Relaxed structures from a DFT study of an O vacancy near the interface of amorphous La2O3 on amorphous HfO2

They can include metastable forms and reference structures, such as a clean host or a free molecule. Learned potentials proposed many of the starting structures, and made any amorphous part.

A periodic cell (Hf40La36O134), relaxed in r2SCAN:
210
Lattice="11 0 0 0 11 0 0 0 24.8596" pbc="T T T"
La 1.959 9.228 0.067
O 4.452 6.156 0.309
Hf 9.643 7.103 0.294
O 8.263 2.183 0.374
La 1.139 4.765 0.482
O 0.543 7.45 0.815
La 7.63 10.51 0.928
O 0.699 10.856 0.916
La 4.425 1.927 1.105
La 7.53 4.357 1.448
O 9.557 5.473 1.492
O 8.866 8.473 1.483
O 0.303 2.97 1.56
O 5.925 8.546 1.587
O 2.904 8.584 2.031
O 6.04 0.552 2.288
O 4.181 3.726 2.47
La 4.079 6.003 2.812
La 0.754 0.812 3.009
O 1.609 5.676 3.011
O 6.441 5.776 3.096
O 3.249 0.816 3.193
La 0.838 7.886 3.242
La 4.583 9.765 3.221
La 7.771 7.66 3.443
O 9.465 0.086 3.46
O 8.13 3.481 3.541
La 10.52 4.354 3.673
La 7.569 1.239 4.026
O 9.897 6.985 4.199
O 0.994 2.639 4.548
O 1.06 9.971 4.479
La 3.474 2.786 4.552
O 6.699 9.404 4.561
O 3.909 8.196 4.974
O 4.221 5.011 5.075
O 5.798 2.281 5.318
La 6.584 4.534 5.27
La 9.878 10.111 5.74
O 7.364 6.662 5.849
O 9.988 4.293 5.933
O 8.542 0.922 6.225
La 2.651 10.453 6.201
La 2.723 6.469 6.484
O 0.69 7.658 6.455
La 5.769 8.281 6.53
La 9.659 6.483 6.622
O 2.846 1.892 6.746
La 0.49 2.637 6.897
O 5.078 10.468 7.125
O 0.558 10.86 7.18
La 6.586 1.234 7.44
O 1.693 4.572 7.648
O 9.101 8.813 7.622
O 3.067 8.671 7.806
O 6.466 3.506 8.011
O 4.385 5.802 7.971
La 3.911 3.466 8.289
La 0.652 8.813 8.54
O 9.648 6.016 8.967
O 5.933 8.137 9.109
O 0.502 2.387 9.335
La 4.366 9.96 9.377
O 7.439 0.232 9.533
O 4.494 1.36 9.561
La 7.707 4.834 9.569
La 8.071 8.925 9.698
La 0.589 4.933 9.93
O 1.739 7.084 9.999
O 2.095 10.309 9.992
La 4.023 6.596 10.05
La 9.715 0.997 10.19
O 2.896 4.031 10.391
O 10.26 9.608 10.382
O 9.074 3.348 10.551
La 2.14 1.437 10.708
O 5.876 4.133 11.135
La 6.152 1.807 11.301
O 3.931 8.582 11.582
O 7.843 5.961 11.742
La 1.329 8.853 11.778
O 8.37 1.179 12.149
O 0.104 1.353 12.215
O 7.655 9.547 12.326
O 3.871 1.645 12.363
O 0.935 4.649 12.429
O 4.41 5.897 12.392
O 10.81 7.1 12.354
La 3.146 3.904 12.808
Hf 6.37 5.166 12.846
La 9.617 3.246 12.883
La 8.686 7.677 13.092
O 2.05 10.73 13.218
O 7.196 3.316 13.346
Hf 4.239 7.714 13.359
O 6.036 0.774 13.608
O 2.23 7.499 13.601
Hf 8.046 10.973 13.64
O 6.24 7.211 13.685
Hf 0.743 6.17 13.829
Hf 3.883 0.38 14.004
Hf 0.426 0.589 14.139
O 9.886 9.887 14.125
O 4.429 9.452 14.435
O 5.231 4.388 14.497
O 9.594 1.525 14.554
O 1.349 2.293 14.627
O 10.593 4.562 14.728
O 7.9 5.831 14.816
O 2.391 5.039 14.892
Hf 6.291 2.468 14.962
O 10.313 7.243 15.022
O 4.193 2.014 15.064
O 7.653 8.987 15.429
O 4.466 7.071 15.496
O 7.498 0.794 15.676
Hf 6.58 7.133 15.758
O 2.721 10.88 15.902
Hf 1.131 3.718 15.985
O 8.072 3.352 16.068
Hf 4.132 4.901 16.133
Hf 9.718 8.925 16.058
O 10.994 0.035 16.198
Hf 9.376 5.419 16.151
Hf 3.964 9.106 16.424
O 5.127 0.037 16.483
Hf 9.293 1.449 16.678
O 5.457 3.026 16.877
O 2.918 3.438 16.878
O 0.391 5.673 16.89
O 8.661 7.187 17.027
Hf 6.838 10.276 17.046
Hf 3.772 1.536 17.176
O 10.681 2.918 17.166
O 5.939 5.582 17.211
O 2.237 8.378 17.183
O 5.774 8.463 17.231
O 8.838 10.442 17.426
Hf 1.452 10.349 17.549
O 3.343 6.046 17.639
O 10.853 8.927 17.728
Hf 7.108 3.669 17.879
O 1.853 1.382 18.041
O 8.761 4.885 18.063
O 7.896 1.821 18.203
Hf 1.425 6.616 18.295
O 3.496 10.318 18.266
O 1.427 4.51 18.997
Hf 4.831 6.256 18.976
O 6.255 10.339 18.99
O 10.116 1.051 19.102
O 4.615 1.7 19.141
Hf 0.579 2.635 19.172
Hf 8.885 6.522 19.201
O 8.471 8.508 19.211
Hf 9.856 10.01 19.322
O 10.856 6.962 19.642
O 0.935 10.305 19.561
O 6.842 6.51 19.651
O 4.448 4.556 19.841
O 7.033 3.425 19.878
Hf 4.473 10.802 19.949
O 2.715 6.648 20.083
O 4.777 7.958 20.072
Hf 6.683 8.633 20.145
O 9.944 3.296 20.315
Hf 8.443 1.86 20.351
O 1.714 2.609 20.849
Hf 5.252 2.845 20.805
Hf 2.429 4.682 20.826
O 8.484 10.758 20.776
O 10.342 9.123 21.239
O 3.159 9.664 21.162
O 9.061 5.872 21.272
O 5.747 9.962 21.41
O 0.639 5.209 21.481
Hf 1.226 9.954 21.476
O 6.71 1.675 21.64
O 4.129 1.068 21.66
Hf 3.614 7.654 21.843
O 7.563 7.956 21.794
Hf 10.823 7.026 21.93
O 3.711 3.501 22.046
Hf 10.126 4.038 22.283
O 6.096 4.248 22.288
O 9.099 2.185 22.415
O 1.539 8.132 22.427
Hf 7.342 5.941 22.471
Hf 8.564 9.58 22.531
O 2.991 5.854 22.577
O 1.088 0.434 22.709
O 5.374 6.703 22.681
Hf 2.457 2.04 22.854
Hf 4.995 10.72 23.122
O 0.647 3.13 23.378
O 8.387 4.394 23.392
O 9.691 8.088 23.351
Hf 7.265 2.561 23.482
Hf 4.483 4.766 23.627
O 10.621 5.764 23.633
O 4.115 8.83 23.651
O 6.71 9.433 23.838
O 9.089 10.728 23.981
O 3.359 0.585 24.126
O 6.067 0.973 24.209
O 3.065 3.421 24.434
O 7.421 6.627 24.427
La 10.472 1.46 24.598
Hf 5.692 7.752 24.64
O 5.861 3.616 24.73

A periodic cell (Hf80La72O267, charge +2), relaxed in HSE06:
419
Lattice="11 11 0 -11 11 0 0 0 24.8596" pbc="T T T"
La -9.03 9.241 0.089
La 1.931 9.233 0.056
La 1.161 15.729 0.235
O 4.469 6.144 0.313
Hf -1.388 7.108 0.288
O -2.725 13.165 0.311
O 4.419 17.155 0.312
Hf -1.317 18.194 0.329
O 8.24 13.215 0.393
La 1.207 4.785 0.458
O 0.49 7.49 0.848
La 7.522 10.586 0.846
O 0.598 18.457 0.825
La -3.418 10.476 0.895
O 0.708 10.9 0.878
O -10.262 10.91 1.005
La -6.444 12.972 1
La 4.355 12.941 1.082
La -3.3 15.352 1.325
O -2.106 19.611 1.443
La -3.631 4.431 1.453
O -1.59 5.482 1.478
O -2.224 8.456 1.462
O -5.098 8.604 1.539
O 0.293 14.064 1.468
O 5.926 8.602 1.552
O 0.385 2.987 1.699
O -1.431 16.693 1.701
O 2.868 8.633 2.002
O -8.137 8.707 2.062
O -4.986 11.586 2.339
O 6.021 11.64 2.276
O 3.917 14.747 2.43
O -6.797 14.584 2.554
O 1.631 5.603 2.777
La 4.132 5.833 2.829
La 3.975 16.984 2.868
La 0.764 11.708 2.996
La -10.074 11.83 2.99
O -4.44 16.677 3.001
O -4.692 5.834 3.087
O 3.225 11.803 3.141
La 0.957 7.804 3.24
La 4.579 9.79 3.17
La -6.36 9.714 3.251
O -2.73 14.309 3.309
La 0.757 18.985 3.293
La 7.731 7.762 3.361
La -0.613 4.44 3.468
La -3.215 7.604 3.451
O -1.484 10.993 3.459
O -2.946 3.631 3.584
La -0.34 15.254 3.591
O 1.554 16.859 3.634
O 9.753 11.627 3.656
O -7.739 11.664 3.804
La -3.308 12.138 4.016
La 7.582 12.362 4.007
O -1.05 6.856 4.123
O 1.062 9.893 4.446
O -9.964 9.994 4.446
O -1.277 19.043 4.448
O -4.229 9.372 4.545
O 6.611 9.43 4.458
La 3.457 13.715 4.539
O 0.933 13.552 4.55
La -6.975 13.712 4.705
O -7.005 8.107 4.941
O 4.107 5.043 5.029
O 3.872 8.294 4.996
La -3.87 15.565 5.026
O 4.191 15.926 5.057
O 5.762 13.289 5.265
La -4.548 4.564 5.365
O -4.842 13.404 5.474
O -1.558 15.627 5.52
O -0.433 4.154 5.697
La -1.057 9.992 5.737
La 9.89 10.18 5.662
O -3.671 17.754 5.734
O -3.552 6.626 5.839
La -8.307 10.491 6.096
La 2.704 10.264 6.171
O -2.272 11.862 6.223
O 8.331 11.882 6.177
O 0.768 7.519 6.448
La 2.635 17.4 6.375
La -5.232 8.254 6.521
La 5.766 8.31 6.466
O 0.705 18.617 6.504
La -1.222 6.34 6.562
La 2.798 6.323 6.593
O -8.174 12.98 6.612
La -1.408 17.686 6.621
O 2.826 12.796 6.714
La 0.597 13.358 6.942
La 0.633 2.591 7.112
O -5.856 10.488 7.065
O 5.043 10.453 7.114
O 0.627 10.746 7.146
O -10.369 10.962 7.103
La 6.516 12.254 7.423
La -4.224 12.107 7.484
O -1.742 8.65 7.614
O 1.619 15.412 7.56
O -7.916 8.702 7.736
O -1.855 19.875 7.659
O 1.788 4.516 7.831
O 3.129 8.55 7.835
O 6.474 14.575 7.893
O 4.267 16.749 7.924
O 4.496 5.612 8.1
La 3.845 14.453 8.286
La 0.689 8.743 8.54
La -7.018 14.374 8.488
La 0.695 19.901 8.489
O -4.487 14.021 8.721
O -1.292 5.749 8.826
O -1.401 16.887 8.842
O -5.043 8.111 9.02
O 5.948 8.159 9.1
La -6.659 9.9 9.325
O 0.548 13.237 9.298
O 0.505 2.332 9.382
La 4.378 9.948 9.362
O -3.45 11.065 9.479
O 7.417 11.277 9.533
La -3.266 4.769 9.575
O 4.459 12.349 9.576
La -2.895 8.845 9.669
La 8.068 9.003 9.686
O -6.64 12.224 9.656
La -3.248 15.779 9.689
La 0.528 15.855 9.863
La 0.638 4.888 10.005
O 1.769 7.04 10.029
O -8.9 10.258 9.997
O 2.123 10.253 9.988
La 3.942 17.572 9.997
O 1.681 18.076 9.95
La 4.076 6.623 10.076
La -1.276 11.941 10.244
O -0.707 9.575 10.332
La 9.687 11.998 10.264
O 2.867 15.054 10.34
O -0.722 20.63 10.358
O 2.894 3.89 10.475
O -1.914 3.327 10.612
O -1.669 14.452 10.589
La 2.148 12.352 10.748
La -8.875 12.328 10.852
O 5.897 15.082 11.116
La -4.909 12.838 11.227
O -5.162 15.131 11.243
La 6.125 12.782 11.332
O -7.08 8.532 11.529
O 3.946 8.58 11.59
O -3.198 5.998 11.689
La 1.31 19.797 11.737
La 1.343 8.813 11.771
O -3.149 16.926 11.791
O -2.69 12.223 12.091
O 8.334 12.177 12.181
O 0.076 12.285 12.209
O 0.055 1.334 12.258
O -3.29 9.543 12.295
O 7.675 9.54 12.328
O 4.411 16.876 12.329
O 4.404 5.914 12.402
O -0.206 7.099 12.366
O -7.124 12.666 12.4
O 3.849 12.667 12.382
O 0.919 15.657 12.405
O -0.227 18.116 12.371
O 0.948 4.65 12.457
La 3.169 3.908 12.839
Hf -4.639 5.153 12.807
La 3.121 14.93 12.76
La -1.397 3.215 12.936
La -1.366 14.236 12.896
Hf -4.631 16.163 12.909
La -2.33 7.67 13.109
La -2.334 18.673 13.12
O 2.041 10.72 13.199
O -8.955 10.754 13.166
Hf -6.77 7.69 13.313
Hf 4.231 7.715 13.373
O -3.781 14.326 13.391
O 7.191 14.324 13.353
O 2.224 18.463 13.549
O 2.221 7.496 13.596
Hf -2.972 10.997 13.592
O -4.971 11.763 13.595
O 6.012 11.771 13.613
O -4.777 7.19 13.665
O 6.231 7.216 13.71
Hf 8.033 10.96 13.663
Hf 0.737 6.165 13.834
Hf 0.723 17.161 13.808
Hf -7.113 11.37 14.007
Hf 3.862 11.378 14.013
O -1.138 9.868 14.127
O 9.869 9.874 14.146
Hf 0.4 11.544 14.135
Hf 0.421 0.559 14.164
O -6.615 9.421 14.403
O 4.406 9.453 14.451
O -1.44 12.478 14.522
O -5.793 15.373 14.516
O 5.201 15.377 14.466
O -1.421 1.49 14.574
O 1.315 2.279 14.64
O 1.295 13.271 14.601
O -0.417 4.566 14.74
O -0.427 15.57 14.721
O -3.106 5.841 14.825
O 2.376 5.036 14.914
O 2.369 16.013 14.863
O -3.125 16.838 14.856
O -0.7 7.236 15.035
Hf -4.715 13.455 14.961
Hf 6.271 13.472 14.96
O -0.705 18.239 15.039
O -6.816 12.994 15.078
O 4.179 12.996 15.083
O -3.367 8.956 15.433
O 7.645 8.984 15.449
O -6.56 7.045 15.464
O 4.453 7.067 15.508
Hf -4.457 7.116 15.739
O -3.526 11.766 15.665
O 7.47 11.781 15.683
Hf 6.556 7.139 15.779
O -8.32 10.859 15.881
O 2.696 10.872 15.904
Hf 1.113 3.708 15.989
Hf 1.108 14.697 15.953
O -2.952 3.316 16.068
Hf -1.302 8.933 16.063
O -2.941 14.301 16.07
Hf 4.105 15.891 16.108
Hf -1.29 19.94 16.079
Hf 4.111 4.897 16.15
Hf -1.616 5.464 16.153
O -0.034 11.016 16.193
O 10.972 11.01 16.212
Hf -1.612 16.462 16.152
Hf -7.074 9.088 16.396
Hf 3.94 9.107 16.436
O -5.909 10.999 16.447
O 5.101 11.023 16.503
Hf -1.738 12.437 16.658
Hf 9.269 12.45 16.688
O 2.904 3.428 16.88
O 0.387 5.661 16.909
O -5.553 14.014 16.88
O 5.436 14.036 16.87
O 2.887 14.43 16.86
O 0.391 16.656 16.888
Hf -4.192 10.25 17.016
O -2.326 7.202 17.051
Hf 6.818 10.274 17.051
O -2.33 18.208 17.058
O -0.324 2.901 17.183
O -5.084 5.577 17.197
O -5.267 8.444 17.201
O 2.215 8.375 17.201
O 5.754 8.466 17.234
Hf -7.242 12.526 17.165
Hf 3.755 12.535 17.173
O -0.325 13.892 17.153
O -5.081 16.577 17.232
O 2.21 19.371 17.19
O -2.196 10.432 17.424
O 8.817 10.444 17.438
Hf -9.561 10.347 17.563
Hf 1.431 10.346 17.553
O 3.329 17.035 17.632
O 3.338 6.043 17.664
O -0.169 8.942 17.736
O -0.163 19.943 17.758
Hf -3.896 14.662 17.859
Hf 7.098 14.667 17.864
O -2.261 4.893 18.045
O -9.157 12.379 18.046
O 1.839 12.374 18.045
O -2.261 15.9 18.041
O -7.523 10.319 18.245
O -3.106 12.816 18.203
O 7.882 12.824 18.218
Hf 1.421 6.604 18.31
O 3.47 10.314 18.27
Hf 1.417 17.598 18.296
O 1.42 4.498 19.022
Hf -6.177 6.248 18.957
Hf 4.827 6.246 18.994
O -4.778 10.311 18.965
O 6.236 10.32 18.999
O 1.406 15.507 19.005
O -0.906 1.061 19.12
O -0.897 12.041 19.114
O -6.404 12.686 19.141
O 4.606 12.693 19.141
Hf 0.565 2.624 19.183
Hf -2.125 6.521 19.197
O -2.541 8.499 19.235
O 8.458 8.516 19.241
Hf 0.557 13.626 19.151
Hf -2.131 17.534 19.187
Hf -1.164 10.001 19.32
Hf 9.84 10.021 19.33
O -4.169 6.511 19.641
O -10.085 10.334 19.579
O 0.913 10.299 19.565
O -0.164 17.953 19.648
O -0.152 6.955 19.653
O -4.163 17.521 19.67
O 4.431 15.561 19.837
O 4.426 4.555 19.863
Hf -6.551 10.791 19.933
Hf 4.457 10.799 19.941
O -3.997 14.413 19.857
O 7.017 14.435 19.868
O 2.699 6.642 20.105
O -6.241 7.937 20.069
O 4.77 7.943 20.095
Hf -4.341 8.627 20.135
O 2.691 17.64 20.088
Hf 6.671 8.634 20.168
O -1.064 3.292 20.343
Hf -2.579 12.846 20.318
O -1.082 14.295 20.29
Hf 8.431 12.872 20.357
Hf 2.417 4.673 20.838
O -2.537 10.752 20.775
O 8.48 10.771 20.8
O 1.696 13.611 20.837
Hf -5.768 13.837 20.788
Hf 5.247 13.852 20.787
Hf 2.409 15.674 20.813
O 1.691 2.606 20.882
O -7.862 9.648 21.146
O 3.144 9.661 21.168
O -0.663 20.13 21.241
O -1.944 5.878 21.283
O -0.674 9.123 21.251
O -1.947 16.864 21.283
O -5.282 9.959 21.39
O 5.722 9.966 21.407
O 0.632 5.198 21.513
Hf 1.209 9.949 21.47
Hf -9.784 9.963 21.487
O 0.624 16.214 21.503
O -4.311 12.669 21.618
O 6.703 12.701 21.645
O -6.901 12.052 21.659
O 4.112 12.068 21.653
Hf -7.422 7.645 21.825
Hf 3.591 7.658 21.843
O -3.474 7.959 21.796
O 7.575 7.969 21.819
Hf -0.191 7.014 21.931
Hf -0.192 18.034 21.919
O 3.705 14.507 22.021
O -7.293 14.49 22.059
Hf -0.912 15.041 22.236
Hf -0.882 4.034 22.309
O -4.895 15.244 22.289
O 6.086 15.251 22.299
O -1.913 2.194 22.449
O 1.523 8.133 22.431
O -1.922 13.189 22.385
O 1.523 19.133 22.417
Hf -3.675 5.951 22.462
Hf -2.45 9.57 22.519
Hf 8.583 9.595 22.54
Hf -3.653 16.956 22.485
O 2.992 5.851 22.592
O 2.951 16.845 22.594
O -5.665 6.69 22.677
O 5.377 6.697 22.693
O 1.073 11.439 22.691
O -9.899 11.411 22.767
Hf 2.459 13.021 22.806
Hf -8.558 13.035 22.868
Hf -6.019 10.711 23.104
Hf 4.973 10.72 23.113
O -1.35 8.053 23.337
O 0.615 14.137 23.344
O 0.628 3.103 23.436
O -2.633 4.412 23.384
Hf -3.737 13.557 23.433
O -2.62 15.389 23.407
O -1.269 19.124 23.364
Hf 7.253 13.589 23.482
Hf 4.494 4.782 23.601
O -6.92 8.836 23.643
Hf 4.473 15.783 23.596
O -0.372 5.758 23.664
O 4.101 8.825 23.655
O -0.424 16.77 23.651
O -4.325 9.438 23.82
O 6.687 9.455 23.824
O -1.919 10.692 23.99
O 9.089 10.76 23.991
O 3.346 11.583 24.116
O -7.613 11.609 24.16
O -4.926 11.97 24.185
O 6.041 11.988 24.198
O -3.636 6.615 24.42
O 3.04 14.402 24.376
O -3.561 17.647 24.433
O 3.08 3.44 24.451
Hf -5.35 7.748 24.63
Hf 5.683 7.748 24.633
La -0.543 12.445 24.555
La -0.566 1.481 24.659
O -5.127 14.618 24.733
O 5.809 14.614 24.739
